* Fe2PbCl6 [C2/c, monoclinic]: r²SCAN+U+rVV10 size of the spin moment per iron atom with spin-orbit interaction included 3.47 Bohr magnetons